Simulation summary

1. Nb$_2$Ti$_3$N$_5$ [Immm], at the lattice parameters of Hf$_2$Ti$_3$N$_5$: DFT-LDA density of states within about 0.2 eV of the Fermi level 0.476 states/eV per atom